formula	space group	system	theory	result
beta-gallia	-	complex formed by substitutional Zn on the Ga site and substitutional Ti on the Ga site (ZnGa–TiGa)	HSE06 hybrid DFT	magnetic moment (q = +2) 2 Bohr magnetons; magnetic moment (q = +1) 1 Bohr magnetons; magnetic moment (q = 0) 0 Bohr magnetons; magnetic moment (q = -1) 1 Bohr magnetons
diamond cubic elemental silicon	Fd-3m	complex formed by a Te substitutional and an As substitutional (TeSi–AsSi)	HSE06 hybrid DFT	magnetic moment (q = +2) 1 Bohr magnetons; magnetic moment (q = +1) 0 Bohr magnetons